Calculated properties

TaW5 in C2/m by EAM (force field) → Voigt–Reuss–Hill shear modulus 139.4 GPa, polycrystalline Young's modulus (Hill) 359.7 GPa, Poisson's ratio ν_H in the Hill approximation 0.290, aggregate compressional wave velocity V_P 5.001 km s⁻¹, S-wave velocity of the polycrystalline material 2.717 km s⁻¹, Θ_D (elastic) 357.2 K
CaHfN2 in R-3m by r2SCAN meta-GGA → Voigt–Reuss–Hill shear modulus 142.8 GPa, polycrystalline Young's modulus (Hill) 340.6 GPa, elastic tensor component C11 403.5 GPa, elastic tensor component C12 90.63 GPa, elastic tensor component C13 75.41 GPa, elastic tensor component C33 374.9 GPa
Rh2Pt4In7Sn in Pm by PET-OMat-S (machine-learned potential) → Voigt–Reuss–Hill shear modulus 26.55 GPa, polycrystalline Young's modulus (Hill) 73.07 GPa, highest zone-center phonon frequency of the computed cell 185.7 1/cm, energy relative to the composition-weighted average of RhPt2Sn4 and RhPt2In4 in their R-3m forms 4.004 meV per atom, Poisson's ratio ν_H in the Hill approximation 0.376, aggregate compressional wave velocity V_P 3.569 km s⁻¹
AgTa8 in I4/mmm by EAM (force field) → Voigt–Reuss–Hill shear modulus 63.38 GPa, polycrystalline Young's modulus (Hill) 169.3 GPa, elastic tensor component C11 228.8 GPa, elastic tensor component C12 143.2 GPa, elastic tensor component C13 142.2 GPa, elastic tensor component C33 229.3 GPa
BaInP in Pnma by PET-OMat-S (machine-learned potential) → Voigt–Reuss–Hill shear modulus 21.52 GPa, polycrystalline Young's modulus (Hill) 54.26 GPa, Poisson's ratio ν_H in the Hill approximation 0.261, aggregate compressional wave velocity V_P 3.632 km s⁻¹, S-wave velocity of the polycrystalline material 2.067 km s⁻¹, Θ_D (elastic) 217.5 K
Br6Cs2Ta in Fm-3m by MACE-MPA-0 (machine-learned potential) → Voigt–Reuss–Hill shear modulus 4.25 GPa, polycrystalline Young's modulus (Hill) 11.02 GPa, elastic tensor component C11 16.43 GPa, elastic tensor component C12 5.35 GPa, elastic tensor component C44 3.56 GPa, Poisson's ratio ν_H in the Hill approximation 0.297
In5Nb2 in P4/mbm by PET-OMAD-S (machine-learned potential) → Voigt–Reuss–Hill shear modulus 55.45 GPa, polycrystalline Young's modulus (Hill) 139.6 GPa, elastic tensor component C11 166.3 GPa, elastic tensor component C12 58.28 GPa, elastic tensor component C13 50.39 GPa, elastic tensor component C33 221.1 GPa
Ag7Au4Sb in C2/m by PET-OMAD-S (machine-learned potential) → Voigt–Reuss–Hill shear modulus 29.30 GPa, polycrystalline Young's modulus (Hill) 81.17 GPa, Poisson's ratio ν_H in the Hill approximation 0.385, aggregate compressional wave velocity V_P 3.441 km s⁻¹, S-wave velocity of the polycrystalline material 1.487 km s⁻¹, Θ_D (elastic) 193.1 K
BiC3Ti4 in P63/mmc by PET-OMat-S (machine-learned potential) → Voigt–Reuss–Hill shear modulus 71.27 GPa, polycrystalline Young's modulus (Hill) 184.0 GPa, elastic tensor component C11 309.9 GPa, elastic tensor component C12 109.4 GPa, elastic tensor component C13 88.21 GPa, elastic tensor component C33 181.3 GPa
LaNiP2V in I-4m2 by PET-OMat-S (machine-learned potential) → Voigt–Reuss–Hill shear modulus 44.05 GPa, polycrystalline Young's modulus (Hill) 115.0 GPa, elastic tensor component C11 159.1 GPa, elastic tensor component C12 79.34 GPa, elastic tensor component C13 75.18 GPa, elastic tensor component C33 118.9 GPa
Ca2MgZnN in P4/mmm by PET-MAD-S 1.6 (machine-learned potential) → Voigt–Reuss–Hill shear modulus 36.25 GPa, polycrystalline Young's modulus (Hill) 88.87 GPa, highest zone-center phonon frequency of the computed cell 549.7 1/cm, Poisson's ratio ν_H in the Hill approximation 0.226, aggregate compressional wave velocity V_P 5.844 km s⁻¹, S-wave velocity of the polycrystalline material 3.478 km s⁻¹
Ag3Al10Cu2Pt in Amm2 by EAM (force field) → Voigt–Reuss–Hill shear modulus 38.22 GPa, polycrystalline Young's modulus (Hill) 102.4 GPa, highest zone-center phonon frequency of the computed cell 310.1 1/cm, energy relative to the composition-weighted average of Ag2CuAl5 and Pt2CuAl5 in their Cmmm forms 33.61 meV per atom, Poisson's ratio ν_H in the Hill approximation 0.340, aggregate compressional wave velocity V_P 5.130 km s⁻¹